compound & case & method & electron affinity [eV] \\
\hline
vacancy-ordered double perovskite caesium zirconium chloride & (110)-oriented surface, 14.6 Å film & HSE06 hybrid DFT & 3.08 \\